DFT results

Calculations on a neutral As vacancy defect (Vac_As) (site 3 of 4) in tetragonal Al₂In₅As₇ (I-4m2) (supercell size: 28 atoms) with MGGAC (remark: doubtful) yield a total spin moment per cell of 0.347 Bohr magnetons and a largest single-site spin moment (m_max) of 0.060 Bohr magnetons.